Computed values

## RbBaLaTi3O9 (space group Cm), gap: HSE06, wavelength: 1550, thickness: 500
r²SCAN with independent particles and HSE06's gap, at 1550 nm results
refractive index at 1550 nm, if that lies below the direct gap: 2.23
birefringence at 1550 nm, if that lies below the direct gap: 0.053

## arsenopyrite-type RuSbTe
r²SCAN, averaged at 300 K results
mean hole mass: 0.98 mₑ

## RbKI2O6 (space group Pm)
DFT-r2SCAN results
density: 4.31 g/cm³
energy above competing phases: 5 meV/atom
cohesive energy: 3.11 eV/atom

## MoNbSeS2 (space group P-1)
DFT-r2SCAN results
share of sunlight that a flat surface absorbs: 60 %
plasmonic quality −ε1/ε2 at 633 nm: 0.00
reflectance at 633 nm: 39 %
transmittance of daylight through a film 10 nm thick: 35 %
contrast of the reflectance between polarisations at 633 nm: 4 points
ratio of the second-greatest to the greatest of the three principal plasma energies: 0.89

## CrSeCl (space group Pmma)
r²SCAN+rVV10 results
density: 4.36 g/cm³
cohesive energy: 3.72 eV/atom

## MgGaAl (space group I41/amd)
DFT-r2SCAN results
width of the hyperbolic range of photon energy: 0.00 eV
chroma C*: 2
lightness L*: 93
redness a*: 1
yellowness b*: -2
least plasma energy over polarisations: 8.34 eV

## SnRbF3 (space group P21/m)
DFT-r2SCAN results
formation energy: -2.70 eV per atom

## K2HgS2O6 (space group R-3m)
DFT-r2SCAN results
formation energy: -1.45 eV per atom